Simulation summary

Crystal; Method; Ta-O distance in the transition state (breaking bond) [Å]; Magnitude of the transition state's imaginary frequency (rigid slab) [cm-1]; Net Bader charge on the adsorbate in the transition state [e]; Zero-point correction to the forward barrier [eV]
the reaction Ta(CH3O)* → Ta* + CH3O* on N-terminated ε-TaN(10-11); rev-vdW-DF2; 2.74; 129; 0.38; -0.02